DFT results

Ti₄C₂PSe in #187, neutral P_Se defect, 32-atom supercell, referenced to the pure elements | PET-MAD-S 1.6 (machine-learned potential) | formation energy 0.17 eV
PtPd6Ag in P4/mmm | r2SCAN | volume 15.3 Å³ per atom
Ta₂Mn₃Si in #194 | PBEsol | elastic constant C13 151.3 GPa | elastic constant C33 470.3 GPa | elastic constant C44 115.8 GPa | largest spin moment on one atom 1.021 μB | Poisson's ratio (Hill average) 0.292 | longitudinal speed of sound in a polycrystal 5.951 km/s
TiRu₃Al₂ in #65 | r2SCAN | calculated band gap 0.00 eV
YSc2GaN in P4/mmm, neutral Y-on-Sc antisite, 30-atom cell, from the pure elements | SevenNet-0 (machine-learned potential) | formation energy 0.15 eV
Sr7H12Br2 in P-6, neutral H vacancy (14-fold site), 63-atom cell, from the pure elements | r2SCAN+D3(BJ)-ATM | formation energy 1.33 eV
MgVO₃(010) surface in #63, 20.3 Å thick film | r2SCAN | ionization energy 5.22 eV
HfMoAs in #157, Sn_As defect (9-fold site), site fraction 1/9 | r2SCAN | density of states within about 0.4 eV of the Fermi level 0.500 states/eV per atom
AgRhF4 in P21/c, neutral F interstitial, 24-atom cell, from the pure elements | PBEsol | formation energy -0.41 eV
VNi₂Al₃(110) surface in #123, 5.9 Å thick film | WC (remark: doubtful) | density of states within about 0.2 eV of the Fermi level 0.552 states/eV per atom | spin polarisation near the Fermi level 19.24 %
SrS₂O₆, Cl_S defect in a sheet, 12.5% Cl doping | r2SCAN | electron affinity 4.70 eV
K2Te3 in Pnma, Se substituting for Te (6-fold site), 1 in 24 | r2SCAN | lattice constant a 16.20 Å | lattice constant b 10.16 Å | lattice constant c 4.690 Å | mean distance from the doped site to its 2 nearest neighbours 2.627 Å | change in volume per atom -0.668 %
V₂PdAgS₄ in #164 | PBEsol | bulk modulus 117 GPa
Hf₅Zr₂N₂ in #12 | PBEsol | formation energy -0.84 eV per atom
Ti2TaRu6Al3 in P-3m1, neutral Ti-on-Al antisite (site 1 of 2), 36-atom cell | HSEsol | density of states within about 0.4 eV of the Fermi level 0.451 states/eV per atom
Co₂P₂O₇(110) surface in #12, 10.0 Å thick film | HSE12 | magnetic moment 0.55 μB per atom
MgSc₂Sn₂ in #127 | r2SCAN+rVV10 | formation energy -0.59 eV per atom
MnRu₂As in #123, neutral Hᵢ defect, cell size N_atoms = 32 | r2SCAN | largest shift of a host atom 0.118 Å
Ge₅Te₆ in #12, Sb_Ge defect (site 1 of 3), site fraction 1/15 | PBEsol | substitution energy -0.12 eV
TaRuGe(112̄0) surface in #187, 10.6 Å thick film | r2SCAN | work function 4.55 eV
AlB2-type MnB2 in P6/mmm, Sn substituting for Mn, 1 in 8 | AM05 | density of states within about 0.4 eV of the Fermi level 0.422 states/eV per atom | spin polarisation near the Fermi level -6.88 % | net spin moment of the cell 2.655 μB | largest spin moment on one atom 2.734 μB
WMo₂Se₄Te₂ in #8 | HSE06+D3(BJ) | calculated band gap 1.31 eV
KNa₂YI₆ in #146, neutral Hᵢ defect, 30-atom supercell, referenced to the pure elements | mBEEF (remark: doubtful: it includes the strain energy of another functional's geometry) | formation energy 2.14 eV
CdSnO₃ in #161 | PBEsol | electron effective mass 0.15 electron masses
Cs₂IrOCl₅(001) surface in #63, 12.9 Å thick film | LDA | magnetic moment 0.22 μB per atom
Sr₂Au(001) surface in #58, 6.7 Å thick film | HSE06 | calculated band gap 0.00 eV
Nb₅Mo in #123, Ti_Nb defect (site 1 of 3), site fraction 1/20 | HSE06 | density of states within about 0.4 eV of the Fermi level 1.022 states/eV per atom
La2Au4Ag3 in Fmmm, (001) surface, 21.7 Å film | BEEF-vdW | work function 3.96 eV
BaLaAu₂Sn₂(112̄0) surface in #164, 4.8 Å thick film | HSE06 | work function 3.32 eV
Mg₂SnZnO₄ in #6, Li_Mg defect (site 2 of 2), 25% Li doping | rMGGAC (remark: doubtful) | calculated widest gap near the Fermi level 0.520 eV
Zn₂WO₄(001) surface in #15, 10.8 Å thick film | r2SCAN | mean distance to the nearest neighbour 1.856 Å | distance between the film's outermost nuclei 10.71 Å | shortest distance between two atoms 1.713 Å
FeAl in #221 | PBEsol | lattice constant a 2.845 Å; vs expt.: a = 2.909 Å (CsCl type)